Simulation summary

[r²SCAN+rVV10//rev-vdW-DF2] the reaction Hf(CH3O)(MeCp)(CH3)* → Hf(MeCp)(CH3)* + CH3O* on Hf/N-terminated HfN(100) (remark: this method puts whole depositions too far uphill): reaction energy (each species adsorbed separately) = 0.42 eV
[r²SCAN+rVV10//rev-vdW-DF2] CH3N(CH)CH3–H bond-breaking step CH3N(CH2)CH3* → CH3N(CH)CH3* + H* on Al-terminated D023-ZrAl3(110) (remark: not checked against measurements): reaction energy (each species adsorbed separately) = 0.88 eV
[RPBE//rev-vdW-DF2] CO2* → CO* + O* on Si-terminated HfSi(210) (b < c < a) (remark: not checked against measurements): reaction energy (each species adsorbed separately) = -0.84 eV
[RPBE//rev-vdW-DF2] surface reaction H2O_ads → OH_ads + H_ads on Ir(111) with 2.9 × 10¹⁴ cm⁻² of preadsorbed CH2CHCH2, 1.03 nm² surface supercell (remark: not checked against measurements): reaction energy (each species adsorbed separately) = 0.40 eV
[RPBE//r²SCAN+rVV10] clean (110) facet of In0.5Ga0.5As, etch step *Ga + *AsH2 + HBr(g) → *Ga-Br + AsH3(g) (HBr turning AsH2 into AsH3, with its Br going to Ga; once the site has reacted with 2 HBr), 1.46 nm² supercell (remark: not checked against measurements; other bonds change too; the alloy is an ordered stand-in): reaction energy (from the separated reactants to the separated products, at the best site found) = -1.08 eV
[r²SCAN on r²SCAN+rVV10 geometries] Si52N56H16 supercell representing Si-rich amorphous SiN:H with 13 at% H, reaction Si-Si + NH3 → Si-NH2 + H-Si of one molecule with one Si-Si bond, at one 2.37 Å bond picked as typical, with the attacked Si bonded to 2 N and 2 Si, and the leaving Si to 1 H, 2 N and 1 Si at angles of 100°, 114° and 119° to the bond (remark: the same calculation in r2SCAN+rVV10 missed its lab check on reaction energies; the glass is a bond-switching model; other bonds change too): reaction energy (from the free gas and the empty glass, negative if favourable) = 0.93 eV
[r²SCAN+rVV10] (110)-oriented Si with an otherwise H-saturated surface, reaction Ga(CH3)2* + H* → GaCH3* + CH4(g) (elimination from an adsorbed fragment; the group's CH3 leaves with the other site's H) at two bonded surface atoms (Ge-Ga(CH3)2 and Ge-H), 1.25 nm² surface cell (remark: not checked against measurements): reaction energy (to the separated products) = 0.77 eV, reaction energy (to the separated products, at the best site found) = 0.71 eV, reaction energy (to the adsorbed products, before desorption) = 0.60 eV, desorption energy of the gaseous product = 0.17 eV
[r²SCAN+rVV10//rev-vdW-DF2] reaction Al(N(CH3)2)(acac)* → Al(N(CH3)2)* + acac* on Al/Cu-terminated η2-CuAl(001) (axes b < c < a), acac: acetylacetonate (remark: this method puts whole depositions too far uphill): reaction energy (each species adsorbed separately) = 0.95 eV
[optB88-vdW//rev-vdW-DF2] reaction TaH2(NH3)Cp2* → TaH2(NH2)Cp2* + H* on N-terminated ε-TaN(10-11) (remark: this method puts whole depositions too far uphill; an adsorbate's ring lies on the surface, and has nearly left its metal): reaction energy (each species adsorbed separately) = -1.45 eV
[rev-vdW-DF2] reaction Rh(CH2CHCH)* → Rh* + CH2CHCH* on Al/Rh-terminated RhAl(110) precovered with 11.9 Al per nm², 1.01 nm² surface supercell (remark: this method puts whole depositions too far uphill): reaction energy (each species adsorbed separately) = -0.45 eV
[rev-vdW-DF2] the reaction N2O* → NO* + N* on Ru(0001) precovered with 2.0 CH2CHCHCH2 per nm², 1.02 nm² cell (remark: not checked against measurements): reaction energy (each species adsorbed separately) = -2.06 eV
[RPBE//r²SCAN+rVV10] β-Si3N4(0001) with 6.0 NH2 and 6.0 NH per nm², etch step (*N)SiF3 + ClF3(g) → *N(ClF2) + SiF4(g) (ClF3 breaking the last Si-N back bond; once the site has reacted with 2 HF), 1.50 nm² cell (remark: not checked against measurements): reaction energy (from the separated reactants to the separated products) = -2.40 eV
[r²SCAN on r²SCAN+rVV10 geometries] organosilicate glass (SiCOH) with one methyl group to each Si (modelled as Si22C22O33H66), reaction Si-CH3 + CH3OH → Si-OCH3 + CH4 of one molecule with one Si-CH3 bond, at one 1.84 Å bond picked for a low transition state, with the attacked Si bonded to 3 O and 1 C, and the leaving C to 3 H and 1 Si at angles of 111°, 111° and 112° to the bond (remark: the same calculation in r2SCAN+rVV10 missed its lab check on reaction energies; the glass is a bond-switching model): reaction energy (from the free gas and the empty glass, with the by-product removed to the gas, negative if favourable) = -1.16 eV
[rev-vdW-DF2//r²SCAN+rVV10] Si(100)-(2×1), with one H on each dimer atom, etch step F2(g) → F (on a further Si) + F (on the site's neighbour Si), with none of the surface's bonds parted (the first reaction of F2 near the Si-Si back bond of (*Si)2(*SiH)SiH; doped with P; P in place of a subsurface Si, two bonds from the site), 1.18 nm² cell (remark: not checked against measurements; a state is metallic, and so sensitive to the k-mesh; for very heavy doping, and the dopant's effect is uncertain by about 0.1 eV): reaction energy (from the separated reactants to the product) = -5.23 eV
[r²SCAN+rVV10//rev-vdW-DF2] CH2CHCHC* dissociation to CHCHCHC* and H* on C54-phase TiSi2(131) with mixed Si/Ti termination (indexed with a < b < c) (remark: not checked against measurements): reaction energy (each species adsorbed separately) = -0.06 eV
[PBE0-D3(BJ) on r²SCAN+rVV10 geometries] SiO2 glass with six Si atoms per OH group (represented by Si36O75H6), reaction Si-OH + HBr → Si-Br + H2O of one molecule with one Si-OH bond, one typical bond, r(Si–O) = 1.61 Å, CN(attacked Si) = 4 O, CN(leaving O) = 1 H + 1 Si, θ at O = 120° relative to the bond (remark: the same calculation in r2SCAN+rVV10 missed its lab check on reaction energies; the glass is a bond-switching model): reaction energy (from the free gas and the empty glass, with the by-product removed to the gas, negative if favourable) = 0.31 eV
[HSE06-D3(BJ)//r²SCAN+rVV10] pristine rutile SnO2(110), etch step *SnBr2 + HBr(g) → *SnBr2-Br + H (on 1 O) (HBr splitting its H-Br bond; once the site has reacted with 2 HBr), 1.29 nm² supercell (remark: not checked against measurements; a surface atom is also pulled from its site; other bonds change too; sensitive to the slab's thickness; the product isn't quite the equation's): reaction energy (from the separated reactants to the product) = -2.67 eV
[rev-vdW-DF2] W(CO)5* fragmentation step giving W(CO)4* + CO* on an W(110) slab (remark: this method puts whole depositions too far uphill; a ligand is bound by another atom than usual): reaction energy (each species adsorbed separately) = -0.48 eV
[r²SCAN+rVV10] α-quartz SiO2(0001) with 9.7 geminal OH groups per nm², etch step (*O)2Si(OH)2 + HCl(g) + H2O(g) → (*O)2SiCl(OH) + H2O(g) + H2O(g) (HCl replacing OH, with H2O as the proton's relay), surface unit cell of 1.44 nm² (remark: not checked against measurements): reaction energy (from the separated reactants to the separated products) = 0.48 eV, reaction energy (from the separated reactants to the adsorbed products, before desorption) = -0.31 eV, desorption energy of both gaseous products = 0.80 eV
[r²SCAN on r²SCAN+rVV10 geometries] glassy CaMgSi2O6, reaction Ca-O + HF → Ca-F + H-O of one molecule with one Ca-O bond, at one 2.45 Å bond picked for a low product, with the attacked Ca bonded to 5 O, and the leaving O to 1 Si, 1 Mg and 1 Ca at angles of 98° and 137° to the bond (remark: the same calculation in r2SCAN+rVV10 missed its lab check on reaction energies; a learned potential made the glass; other bonds change too; the search is unsure in glasses with a metal; the molecule falls apart with no barrier): reaction energy (from the free gas and the empty glass, negative if favourable) = -1.71 eV
[RPBE//rev-vdW-DF2] reaction Co(acac)2* → Co(CH3C(O)CHC(CH2)O)(acac)* + H* on Al/Co-terminated CoAl(110), acac: acetylacetonate (remark: this method puts whole depositions too far uphill; the program warned about an electronic state): reaction energy (each species adsorbed separately) = -0.62 eV
[r²SCAN+rVV10] a-Si:H with C_H = 10 at.% (simulation cell: H12Si108), reaction Si-H + HCl → Si-Cl + H2 of one molecule with one Si-H bond, for a typical Si–H bond of 1.5 Å, d(Si–H) = 1.50 Å and d(Si–Si) = 2.33, 2.35, 2.48 Å at the attacked Si, departing H coordinated to 1 Si (remark: this method missed its lab check on reaction energies; a learned potential made the glass; some cells of the glass have a lower form): reaction energy (from the free gas and the empty glass, with the by-product removed to the gas, negative if favourable) = -0.46 eV
[r²SCAN+rVV10//rev-vdW-DF2] reaction MoCp2Cl2* + H* → MoCpCl2* + CpH* on Mo(110) (remark: this method puts whole depositions too far uphill): reaction energy (each species adsorbed separately) = -2.43 eV
[RPBE//r²SCAN+rVV10] clean (111) facet of Cu2O, etch step HBr(g) → Br (on 1 Cu) + H (on 1 O), with the surface's Cu-Cu formed, and Cu-Cu parted (HBr splitting its H-Br bond, starting over Cu and O), 1.24 nm² supercell (remark: not checked against measurements; the surface is metastable, as it has a lower form): reaction energy (from the separated reactants to the product) = -1.35 eV
[r²SCAN+rVV10//rev-vdW-DF2] H2* → 2 H* on Cl-precovered Rh(211) (5.6 Cl/nm²), 1.07 nm² surface supercell (remark: not checked against measurements; the slab's lower magnetic state isn't used): reaction energy (each species adsorbed separately) = -0.54 eV
[optB88-vdW//rev-vdW-DF2] decomposition of SiH3CH3* to CH3* + SiH3* on Si-terminated TaSi2(10-12) with an overlayer of 11.8 Si atoms nm⁻², 1.53 nm² surface supercell (remark: not checked against measurements): reaction energy (each species adsorbed separately) = -1.08 eV
[rev-vdW-DF2 on r²SCAN+rVV10 geometries] glassy GeS2, reaction Ge-S + NH3 → Ge-NH2 + H-S of one molecule with one Ge-S bond, single typical site: bond length 2.22 Å, Ge under attack with 4 S neighbors, departing S with 2 Ge neighbors and a bond angle of 100° (remark: the same calculation in r2SCAN+rVV10 missed its lab check on reaction energies; a learned potential made the glass; other bonds change too): reaction energy (from the free gas and the empty glass, negative if favourable) = 0.78 eV
[optB88-vdW//rev-vdW-DF2] elementary step SiH2Br2* → SiHBr2* + H* on Si-terminated MoSi2(10-11) (hexagonal phase) (remark: not checked against measurements; the surface itself rearranges; a bond is so stretched that an adsorbate may be little more than its pieces): reaction energy (each species adsorbed separately) = -0.92 eV
[optB88-vdW//rev-vdW-DF2] CCCC(C)O* → CCCCC* + O* on θ-CuAl2(101) (Al/Cu-terminated) (remark: not checked against measurements; the surface itself rearranges): reaction energy (each species adsorbed separately) = -1.11 eV
[r²SCAN+rVV10//rev-vdW-DF2] the reaction SiBrCl2* → SiCl2* + Br* on Sc/Si-terminated ScSi(010) (axes c < a < b) (remark: not checked against measurements): reaction energy (each species adsorbed separately) = -1.29 eV
[r²SCAN+rVV10] Ge(111) surface with each topmost Ge atom bonded to one H atom, etch step (*Ge)2GeH2 → the surface without it + GeH2(g) (GeH2 leaving; once the site has reacted with 1 H2), 1.25 nm² supercell (remark: this method missed its lab check on desorption; includes the relief of any strain from the step before): reaction energy (to the separated products) = 3.45 eV
[optB88-vdW//rev-vdW-DF2] surface dissociation step CNH* + * → CN* + H* on Al/Ru-terminated RuAl(110) (remark: not checked against measurements): reaction energy (each species adsorbed separately) = -0.19 eV